Calculated properties

Crystal; Symmetry; Functional; Elastic constant (C11) [GPa]; Elastic constant (C12) [GPa]; Elastic constant (C13) [GPa]; Elastic constant (C22) [GPa]; Elastic constant (C23) [GPa]; Elastic constant (C33) [GPa]
Mn2VB4; Immm, No. 71; r2SCAN; 606; 135; 93.4; 453; 113; 578